Task: estimate the MACE-MPA-0 (machine-learned potential) result for tetragonal AsO6Pb2Sc in P4/mmm, #123.
Answer: ΔEf -1.8 eV/atom

Q: What does rev-vdW-DF2 give for trigonal MoS3SeW in P3m1, #156 (-0.8% isotropic strain within the (0001) plane)?
A: The strain energy per atom is 2.019 meV atom⁻¹ and the average in-plane stress (σxx + σyy)/2 (tensile > 0) is -2.229 GPa.